Simulation summary

Calculations on AmSi₂O₂N₂ (#1) with r2SCAN yield an electrons per atom (filled shells, O 2p) of 4.9, a band centre from the valence band top (filled shells, O 2p) of -6.30 eV, an electrons per atom (filled shells, N 2p) of 4.5 and a band centre from the valence band top (filled shells, N 2p) of -7.13 eV. Calculations on Cu₇Ag (#2) with r2SCAN yield an electrons per atom (filled shells, Cu 3d) of 9.8, a band centre from the Fermi level (filled shells, Cu 3d) of -2.91 eV, an electrons per atom (filled shells, Ag 4d) of 9.8 and a band centre from the Fermi level (filled shells, Ag 4d) of -5.52 eV. With r2SCAN, we obtain for Sc₄RhPd₂ (#166) an electrons per atom (filled shells, Sc 3d) of 1.7, a band centre from the Fermi level (filled shells, Sc 3d) of -2.17 eV, an electrons per atom (filled shells, Rh 4d) of 8.4, a band centre from the Fermi level (filled shells, Rh 4d) of -2.80 eV, an electrons per atom (filled shells, Pd 4d) of 9.2 and a band centre from the Fermi level (filled shells, Pd 4d) of -4.02 eV. With r2SCAN, we obtain for Sc₇Sb₂Te₂ (#44) an electrons per atom (filled shells, Sc 3d) of 2.0, a band centre from the Fermi level (filled shells, Sc 3d) of -1.60 eV, an electrons per atom (filled shells, Sb 5s) of 1.5, a band centre from the Fermi level (filled shells, Sb 5s) of -10.28 eV, an electrons per atom (filled shells, Sb 5p) of 4.0 and a band centre from the Fermi level (filled shells, Sb 5p) of -3.49 eV.